amorphous In-Ga oxide (In:Ga = 1:1), O atom (bonded to 2 In and 1 Ga at 1.88 to 2.32 Å), defect-free, quenched sample 7 | LAK on r²SCAN geometries (remark: such values missed their lab check; a learned potential made the glass) | ¹⁷O quadrupolar coupling constant C_Q: 6.89 MHz
α-AlF3(01-12), six-coordinated site, ligand transfer F* + AlCl(CH3)2 → Cl* + AlF(CH3)2, which hands Cl to a top Al atom (originally bonded to 6 F; already with 1 Cl in place of as many F), in-plane supercell area: 1.92 nm2 | rev-vdW-DF2//r²SCAN+rVV10 (remark: not checked against measurements; the ligand ends on another atom) | reaction energy ΔE = E(separated products) − E(separated reactants): 0.10 eV
gas-phase ligand-exchange reaction Ir(hfac)(CO)2 + Al(CH3)3 → Ir(CH3)(CO)2 + Al(hfac)(CH3)2, hfac: hexafluoroacetylacetonate | transition-state theory with Eckart tunneling on ωB97M-V//ωB97X-D3(BJ) (remark: not checked against measurements; overstated, as the saddle lies below the reactants; the pair may be trapped as a complex) | common logarithm of the limiting high-pressure reaction probability per collision at 100 °C: -7.5 | common logarithm of the limiting high-pressure reaction probability per collision at 200 °C: -7.3 | common logarithm of the limiting high-pressure reaction probability per collision at 300 °C: -7.1 | common logarithm of the limiting high-pressure reaction probability per collision at 400 °C: -6.9
Sb at the coincidence boundary between Mo (110) and Ru (0001), 1 solute per 1.05 nm², 15:16 surface unit cell match, twist angle 24.7°, Ru strain 3% and 0.9% | r²SCAN (remark: this method missed its lab check; an idealized interface, with no sites tried inside the Ru) | Rice-Wang ΔW_sep per solute, solute retained on the cleaved Ru surface (< 0 embrittling): -2.09 eV | solute-induced change in work of separation, with the solute on the Ru side after fracture: -0.32 J/m^2